formula	symmetry	case	functional	E<sub>strain</sub> [meV per atom]	uniaxial stress (+ tensile, − compressive) [GPa]
ordered In<sub>0.5</sub>Ga<sub>0.5</sub>N	No. 156	-1% uniaxial strain along [0001]	r²SCAN-L	1.231	-2.570